First-principles data

We ran HSE06+D3 on C3H5N9 [P-1] (-3% biaxial strain in the (001) plane) and found that its longest N bond length in the first coordination shell is 1.439 Å and its ε_⊥ (normal to the (001) plane) is 2.776 %.
We ran HSE06 on monoclinic Na2CN2 [C2/m] (+1% equibiaxial strain in (001)) and found that its longest N bond length in the first coordination shell is 1.232 Å and its ε_⊥ (normal to the (001) plane) is -0.704 %.